We ran transition-state theory on optB88-vdW//r2SCAN+rVV10 on (cyclopentadienyl)tris(dimethylamido)hafnium adsorbed on a full inhibitor layer of 1,2,4-triazole (bound by triazole → C2H3N3*; 3.8 per nm²), less one molecule per cell, on clean (0001) surface of ruthenium (1.57 nm² surface unit cell) (remark: not checked against measurements; with estimated vibrations) and found that its Arrhenius activation energy of molecular desorption at 250 °C is 1.19 eV, its base-10 logarithm of the rate constant for desorption of the intact molecule in s⁻¹ at 150 °C is 5.0, its base-10 logarithm of the rate constant for desorption of the intact molecule in s⁻¹ at 250 °C is 7.7 and its base-10 logarithm of the rate constant for desorption of the intact molecule in s⁻¹ at 350 °C is 9.5.
When the gas-phase ion-pair formation e⁻ + InCl2(OPh) → InCl2⁻ + OPh⁺ + e⁻ is calculated with ωB97M-V//ωB97X-D3(BJ) (remark: not checked against measurements), the reaction threshold energy from thermochemistry at 0 K is 7.47 eV.
When Ni in place of one Ta atom 4.6 Å below the Ta(110) surface is calculated with BEEF-vdW on rescaled rev-vdW-DF2 geometries (remark: the same calculation in rev-vdW-DF2 missed its lab check on pure metals), the substitution energy relative to bulk Ta and ferromagnetic bulk Ni is 0.03 eV.
When a Si dangling bond with two Ge back bonds and one O back bond near the interface between a HfO2/SiO2 stack and Si0.75Ge0.25(001) strained to the Si lattice constant (0.4 Å into the Si0.75Ge0.25 from interface 4, the lower (001) face of Si0.75Ge0.25 against SiO2, total charge 0, reaction: Si-H + H′2 → Si-H′ + HH′) is calculated with HSE06 (remark: one path at one site in one model; this method missed its lab check), the transition-state energy E_TS referenced to the isolated neutral passivated dangling bond and H2(g) is 2.23 eV and the final-state energy relative to the isolated neutral passivated site and gas-phase H2 is -0.10 eV.